crystal, space group, theory, mean atomic volume [A^3/atom]
scandium tantalate, C2/c, MACE-MPA-0+D3(BJ) (machine-learned potential), 11.1